First-principles data

## AlH on the Al/Ir-terminated (110) surface of IrAl
rev-vdW-DF2 results
remark: some starts fell apart, so it may be short-lived
shortest interfacial Al–Ir bond, adsorbate Al to surface Ir: 2.46 angstrom
shortest adsorbate-surface Al-Al bond length: 2.90 angstrom
internal Al-H bond length of the adsorbate: 1.59 angstrom